DFT results

MnPt₂AsF₃ in P-1 by r2SCAN+rVV10 (remark: the magnetic order is undecided) => largest atomic moment 3.79 μB, magnetisation 0.45 T, size of the spin polarisation at Fermi level 22 %, lead of parallel spins over the best other order 0.0 meV per magnetic atom
HfMo₂O₆ in P2₁/c by r²SCAN => largest atomic moment 0.40 μB, magnetisation 0.00 T
Ru₂P₂S in P2₁ by r2SCAN+rVV10 (remark: the magnetic order is undecided) => largest atomic moment 0.18 μB, magnetisation 0.00 T, size of the spin polarisation at Fermi level 28 %, lead of parallel spins over the best other order 0.0 meV per magnetic atom
FeRuP₃ in Pmn2₁ by r2SCAN+rVV10 => largest atomic moment 1.13 μB, magnetisation 0.00 T, size of the spin polarisation at Fermi level 22 %, lead of parallel spins over the best other order -66 meV per magnetic atom
NiPd2Cu in I4/mmm by r²SCAN => largest atomic moment 1.02 μB, magnetisation 0.31 T, size of the spin polarisation at Fermi level 50 %, lead of parallel spins over the best other order 38 meV per magnetic atom
BiAl₃Te₆ in C2 by r2SCAN+rVV10 => largest atomic moment 0.20 μB, magnetisation 0.00 T
Co₃C₂ in P-3m1 by r²SCAN => largest atomic moment 1.98 μB, size of the spin polarisation at Fermi level 59 %
Fe₃GaRh₂O₉ in R-3c by r2SCAN+U (remark: the magnetic order is undecided) => largest atomic moment 3.77 μB, magnetisation 0.36 T, lead of parallel spins over the best other order -274 meV per magnetic atom